Simulation summary

Calculations on a 2D form of magnesium chloride with HSE06 yield a computed lowest direct bandgap of 7.303 eV.
With r2SCAN, we obtain for Sc$_3$TiN$_4$ (space group Pm$\bar{3}$m) an E$_f$ of -2.12 eV/atom.
With PBEsol, we obtain for ZnCdGeSiO$_6$ (space group R3) (+3% [0001] uniaxial strain) an E(ε) − E(0) of 4.130 meV/atom and a stress along the uniaxial loading direction (positive for tension) of 3.927 GPa.
Calculations on Na$_2$BiSbO$_6$ (space group R3) (biaxially strained by +1% in the (0001) plane) with PBE yield a (0001) out-of-plane strain of -0.558 %.
With LDA, we obtain for InAl$_2$GaS$_6$ (space group R3) a mean atomic volume of 18.0 Å^3/atom.
With PBEsol, we obtain for Li$_{16}$Ta$_2$N$_8$O (space group R$\bar{3}$) a cell length a of 5.935 Å, a cell length c of 25.26 Å, a ρ of 3.885 g cm⁻³ and an average nearest-neighbour interatomic distance of 1.997 Å.
With revPBE, we obtain for Pd (space group Fm-3m) a density of states N(E) averaged over approximately E$_F$ ± 0.2 eV of 2.118 states/eV per atom and an average Fermi velocity of 2.927 10⁵ m/s.
Calculations on TiTaW$_2$Co$_{12}$ (space group Amm2) (biaxially strained by +1.5% in the (001) plane) with PET-OMat-S (machine-learned potential) yield an E(ε) − E(0) of 7.597 meV/atom and a mean in-plane stress σ$_∥$ (positive = tensile) of 6.755 GPa.
Calculations on CsCu$_2$Cl$_3$ (space group Cmcm) with PET-MAD-S 1.6 (machine-learned potential) (remark: doubtful: it relaxed to a cell whose proportions differ from the given one's by over 8%) yield an E$_f$ of -1.18 eV/atom.
With PET-OMAD-S (machine-learned potential), we obtain for YAl$_7$N$_8$ (space group P4/mmm) (3 GPa) a mean atomic volume of 9.2 Å^3/atom.
Calculations on CrFe$_2$V$_2$Si$_3$ (space group Ibam) with PBE yield a cell length a of 9.092 Å, a b-axis length of 9.185 Å and a cell length c of 4.637 Å.
With PBEsol, we obtain for ThCu$_2$H$_2$ (space group P6/mmm) a mean atomic volume of 11.9 Å^3/atom.
With LDA, we obtain for ZrTi3O8 (space group Cmmm) (+3% shear strain between [100] and [010]) (remark: without LO-TO splitting) a highest optical phonon frequency at Γ of 810 1/cm.
Calculations on ordered NiGe$_{0.5}$Si$_{0.5}$ (space group Pmc2$_1$) (biaxially strained by -3% in the (001) plane) with PBEsol yield a mean atomic volume of 12.2 Å^3/atom.
With PBEsol, we obtain for Na$_6$Te$_2$O$_8$FCl (space group Fm$\bar{3}$m) a ρ of 3.095 g cm⁻³, an average nearest-neighbour interatomic distance of 2.068 Å and a cell length a of 10.73 Å.
With PBE, we obtain for ordered InP$_{0.5}$As$_{0.5}$ (space group P$\bar{4}$m2) a ρ of 4.974 g cm⁻³, an average nearest-neighbour interatomic distance of 2.615 Å, a cell length a of 4.293 Å, a cell length c of 6.078 Å and a mean bond length between the In site and its 4 nearest neighbours of 2.630 Å.
With rSCAN, we obtain for AuCuIn$_8$ (space group C222) (remark: doubtful: it includes the strain energy of another functional's geometry) an E$_f$ of -0.07 eV/atom.
Calculations on ordered AuCl$_{0.5}$Br$_{0.5}$ (space group P4/mmm) with PBEsol yield a lowest zone-center optical phonon frequency (negative if imaginary) of -119.5 1/cm.
Calculations on Ba2Ta2O7 (space group Imma) (+1.5% biaxial strain in the (010) plane) with r2SCAN yield a computed energy gap of 3.43 eV.
Calculations on LaAlNb$_2$O$_8$ (space group Cm) with MACE-MPA-0 (machine-learned potential) (remark: doubtful: it relaxed to a cell whose proportions differ from the given one's by over 8%; without LO-TO splitting) yield a highest optical phonon frequency at Γ of 878 1/cm.
Calculations on BiGaO$_3$ (space group Imma) with PBE (remark: doubtful: it includes the strain energy of another functional's geometry) yield an E$_f$ of -1.38 eV/atom.
Calculations on MnCo$_6$Pt (space group P4/mmm) with PET-OMat-S (machine-learned potential) yield a lowest zone-center optical phonon frequency (negative if imaginary) of 119.8 1/cm.
With HSE06@PBE, we obtain for LaYLu$_2$O$_6$ (space group Pm) a computed lowest direct bandgap of 5.367 eV.
Calculations on β-silver aluminate (biaxially strained by -1.2% in the (010) plane) with HSE06@PBE yield a computed lowest direct bandgap of 2.652 eV.